Calculated properties

Formula	Symmetry	Case	Theory	Remark	Result
c-boron arsenide	-	point defect H_i, most stable geometry for each charge state	r2SCAN	not checked against measurements	defect relaxation volume for q = 0 8.7 Å3; biaxial strain coefficient of the formation energy, (001) plane, tensile strain positive, charge state q = 0 -118 meV/%; strain sensitivity of the defect formation energy under [110] uniaxial tensile stress, signed minimum over orientations (q = 0) -107 meV/%; strain derivative of the defect formation energy for uniaxial stress along [110] (tensile strain positive), charge state 0, maximum over defect orientations -9 meV/%
silicon carbide	P63mc	substitutional Se on the Si site at the (4,1) stacking fault on the (0001) plane, polytype 4H, Zhdanov numbers along the outward normal of the Si face, net charge 0	r²SCAN (VASP)	-	relaxation volume far from the fault 8.8 Å3
c-silicon	-	Cl_i–V_Si complex, most stable geometry for each charge state	DD-r²SCAN	the spin is unsure	defect relaxation volume for q = 0 12.5 Å3; biaxial strain coefficient of the defect formation energy ((001) plane, tensile positive), lowest value over all orientations, charge state 0 -98 meV/%; max. slope of formation energy vs. (001) biaxial tensile strain across orientational variants of the defect, charge 0 -96 meV/%; strain sensitivity of the defect formation energy under [110] uniaxial tensile stress, signed minimum over orientations (q = 0) -64 meV/%; strain derivative of the defect formation energy for uniaxial stress along [110] (tensile strain positive), charge state 0, maximum over defect orientations -28 meV/%
Ni3Al	Pm-3m	O trapped at a vacancy of Ni, O next to 4 Ni	r2SCAN	run without spin, though r2SCAN would give the crystal moments; rough, from a coarse k-mesh	relaxation volume ΔV_rel 1.6 Å3
monoclinic gallium(III) oxide	-	point defect Ag_Ga, most stable geometry for each charge state	r2SCAN	not checked against measurements	defect relaxation volume in charge state -1 at EF = E_VBM 10.4 Å3; V_rel (q = -1, EF = CBM) 3.2 Å3
rock-salt ZrN	Fm-3m	Sn on Zr's site	r2SCAN	not checked against measurements	relaxation volume ΔV_rel 2.6 Å3; formation energy sensitivity to equibiaxial tensile strain in the (001) plane, ∂E_form/∂ε -67 meV/%; ∂E_form/∂ε for [100] uniaxial loading with free lateral relaxation, tensile strain positive -28 meV/%
rhodium silicide	Pnma	nitrogen trapped by the silicon vacancy, N coordinated by 2 Si and 3 Rh	r2SCAN	rough, from a coarse k-mesh	relaxation volume ΔV_rel -1.6 Å3
β-Si3N4	P63/m	P on Si's site next to interstitial H, in its lowest form at each charge	DD-r²SCAN	not checked against measurements	defect relaxation volume for q = 0 2.3 Å3; biaxial strain coefficient of the formation energy, (001) plane, tensile strain positive, charge state q = 0 -199 meV/%; strain sensitivity of the defect formation energy under [100] uniaxial tensile stress, signed minimum over orientations (q = 0) -77 meV/%; strain derivative of the defect formation energy for uniaxial stress along [100] (tensile strain positive), charge state 0, maximum over defect orientations -27 meV/%
hexagonal La2O3	P-3m1	F on O's site next to a vacancy of La, in its lowest form at each charge	DD-r²SCAN	not checked against measurements	defect relaxation volume in charge state -3 at EF = E_VBM 8.8 Å3; V_rel (q = -3, EF = CBM) 7.3 Å3
Cu	Fm-3m	interstitial C, most stable site, C next to 6 Cu	r2SCAN	rough, from a coarse k-mesh	relaxation volume ΔV_rel 9.5 Å3
m-hafnia	-	point defect Mo_i, ground-state configuration along the migration path	PBEsol	a rival form or path lies close; not checked against measurements	defect relaxation volume in charge state +2 at EF = E_VBM 7.0 Å3; V_rel (q = +2, EF = CBM) 10.0 Å3
rhenium	P63/mmc	diffusion of interstitial H, highest-lying saddle-point configuration for hydrogen migration in the [001] direction, 3-fold coordinated by rhenium	r2SCAN	rough, from a coarse k-mesh	relaxation volume ΔV_rel 2.8 Å3
bixbyite indium(III) oxide	Ia-3	point defect Ag_i, ground-state configuration along the migration path	HSE06	not checked against measurements	defect relaxation volume in charge state +1 at EF = E_VBM 14.9 Å3; V_rel (q = +1, EF = CBM) 20.8 Å3
cubic aluminum arsenide	-	H_i–H_i complex, most stable geometry for each charge state	DD-r²SCAN	not checked against measurements	defect relaxation volume for q = 0 4.9 Å3; biaxial strain coefficient of the defect formation energy ((001) plane, tensile positive), lowest value over all orientations, charge state 0 -38 meV/%; max. slope of formation energy vs. (001) biaxial tensile strain across orientational variants of the defect, charge 0 -19 meV/%; strain sensitivity of the defect formation energy under [110] uniaxial tensile stress, signed minimum over orientations (q = 0) -18 meV/%; strain derivative of the defect formation energy for uniaxial stress along [110] (tensile strain positive), charge state 0, maximum over defect orientations -9 meV/%
tantalum disilicide	P6222	point defect Si_i, interstitial void site, not a split interstitial, lowest-energy configuration found	r2SCAN	-	point-defect relaxation volume from a 162-site supercell calculation 17.8 Å3
Al8Mo3	C2/m	Al vacancy, the 4i Al site whose nearest neighbor is Mo at 2.55 Å, cell with β = 101°	r2SCAN	-	point-defect relaxation volume from a 220-site supercell calculation -6.3 Å3; vacancy-to-nearest-Mo distance 2.59 Å
InGaZnO4	P2/m	Ga on Zn's site next to Li on Zn's site, with its cations ordered, in its lowest form at each charge	HSEsol	not checked against measurements	defect relaxation volume in charge state +1 at EF = E_VBM -0.6 Å3; V_rel (q = +1, EF = CBM) 3.0 Å3
cubic diamond (carbon)	-	point defect Tc_C, most stable geometry for each charge state	r2SCAN	-	defect relaxation volume in charge state +1 at EF = E_VBM 13.5 Å3; V_rel (q = +1, EF = CBM) 14.4 Å3; dΔE_f/dε for (001) in-plane biaxial strain (positive in tension), q = +1, εF = 0 at the VBM -681 meV/%; strain coefficient of the formation energy for uniaxial stress along [110], tension positive, charge state q = +1, EF = VBM -336 meV/%
hexagonal close-packed ruthenium	-	point defect Mn_Ru	r2SCAN	the same calculation in PBEsol missed its lab check	relaxation volume ΔV_rel -0.3 Å3; formation energy sensitivity to equibiaxial tensile strain in the (001) plane, ∂E_form/∂ε 26 meV/%; ∂E_form/∂ε for [100] uniaxial loading with free lateral relaxation, tensile strain positive 10 meV/%
bromellite (beryllium oxide)	-	V_O–V_O complex, most stable geometry for each charge state	r2SCAN	not checked against measurements	defect relaxation volume in charge state +2 at EF = E_VBM 3.4 Å3; V_rel (q = +2, EF = CBM) 19.3 Å3; dΔE_f/dε for (001) in-plane biaxial strain (positive in tension), q = +2, εF = 0 at the VBM 15 meV/%; strain derivative of the defect formation energy for uniaxial stress along [100] (tensile strain positive), charge state +2, EF at the VBM, minimum over defect orientations -1 meV/%; upper limit over orientations of the formation energy vs. tensile strain slope, uniaxial stress along [100], charge +2, Fermi energy at the valence band edge 9 meV/%
β-nickel monoaluminide	-	point defect Ti_Al	PBEsol	not checked against measurements	relaxation volume ΔV_rel 3.0 Å3; formation energy sensitivity to equibiaxial tensile strain in the (001) plane, ∂E_form/∂ε -22 meV/%; ∂E_form/∂ε for [100] uniaxial loading with free lateral relaxation, tensile strain positive -7 meV/%
anatase titanium dioxide	I41/amd	point defect Ni_Ti, most stable geometry for each charge state	HSE06	not checked against measurements	defect relaxation volume in charge state -1 at EF = E_VBM -1.8 Å3; V_rel (q = -1, EF = CBM) -1.6 Å3
scandium trialuminide	Pm-3m	point defect H_i	r2SCAN	another form has nearly the same energy	point-defect relaxation volume from a 216-site supercell calculation 2.9 Å3; shortest defect–Al distance 1.82 Å; Bader charge on the H point-defect atom -1.11 e
bcc niobium	-	point defect F_i, ground-state configuration along the migration path	RPBE	the same calculation in PBEsol missed its lab check	relaxation volume ΔV_rel 12.0 Å3
wurtzite aluminum nitride	P63mc	point defect Ag_Al, most stable geometry for each charge state	DD-r²SCAN	not checked against measurements	defect relaxation volume for q = 0 8.8 Å3; biaxial strain coefficient of the formation energy, (001) plane, tensile strain positive, charge state q = 0 -198 meV/%; strain sensitivity of the defect formation energy under [100] uniaxial tensile stress, signed minimum over orientations (q = 0) -88 meV/%; strain derivative of the defect formation energy for uniaxial stress along [100] (tensile strain positive), charge state 0, maximum over defect orientations -36 meV/%
MgO	Fm-3m	interstitial As, in the lowest form on its migration path	r2SCAN	not checked against measurements	defect relaxation volume in charge state -1 at EF = E_VBM 40.4 Å3; V_rel (q = -1, EF = CBM) 30.6 Å3
zinc blende ZnS	F-43m	point defect P_S, most stable geometry for each charge state	HSE06	not checked against measurements	defect relaxation volume in charge state +1 at EF = E_VBM 18.5 Å3; V_rel (q = +1, EF = CBM) 28.6 Å3; lowest (most negative or least positive) strain derivative of the formation energy among defect orientations, (001) biaxial tension, charge state +1, Fermi level at the valence band maximum -114 meV/%; upper bound over defect orientations of the formation energy change per unit tensile biaxial strain in the (001) plane, charge +1, Fermi level at VBM 14 meV/%; strain derivative of the defect formation energy for uniaxial stress along [110] (tensile strain positive), charge state +1, EF at the VBM, minimum over defect orientations -59 meV/%; upper limit over orientations of the formation energy vs. tensile strain slope, uniaxial stress along [110], charge +1, Fermi energy at the valence band edge 39 meV/%
θ-copper dialuminide	-	substitutional vanadium impurity at the Cu site	r2SCAN	not checked against measurements	relaxation volume ΔV_rel 6.7 Å3; local moment of the impurity atom 1.5 μ_B; defect-induced change in total magnetic moment 1.7 μ_B; formation energy sensitivity to equibiaxial tensile strain in the (001) plane, ∂E_form/∂ε -85 meV/%; ∂E_form/∂ε for [100] uniaxial loading with free lateral relaxation, tensile strain positive -27 meV/%
cubic yttria	-	H_i–Al_Y complex, most stable geometry for each charge state	HSE06	not checked against measurements	defect relaxation volume in charge state +2 at EF = E_VBM -4.6 Å3; V_rel (q = +2, EF = CBM) 4.7 Å3
Rh	Fm-3m	Ni on Rh's site next to a vacancy of Rh, in the lowest form on its migration path	RPBE	the same calculation in PBEsol missed its lab check	relaxation volume ΔV_rel -7.2 Å3
cassiterite (tin dioxide)	-	point defect C_i, ground-state configuration along the migration path	PBEsol	a rival form or path lies close; not checked against measurements	defect relaxation volume in charge state +4 at EF = E_VBM 8.4 Å3; V_rel (q = +4, EF = CBM) 42.7 Å3
ordered Hf0.5Zr0.5O2	Pc	point defect Ag_i, alloy with ordered site occupancies, in the most stable geometry found along its diffusion pathway	PBEsol	a rival form or path lies close; not checked against measurements	defect relaxation volume in charge state +1 at EF = E_VBM 16.0 Å3; V_rel (q = +1, EF = CBM) 18.2 Å3